First-principles data

We ran r²SCAN+rVV10 on Al(PF₆)₃ (space group R32) and found that its net magnetic moment is 0.00 μB per atom. When ScF₃ (space group Pnma) is calculated with r2SCAN, the shear modulus is 56 GPa and the Young's modulus is 140 GPa. When Ca₃Sc₂Si₃O₁₂ (space group Ia3̄d) is calculated with r2SCAN, the density is 3.52 g/cm³, the energy above competing phases is -41 meV/atom and the cohesive energy is 6.58 eV/atom. We ran r2SCAN on Y₃Zr₄Rh₆B₈ (space group P6/mmm) and found that its formation energy is -0.83 eV per atom.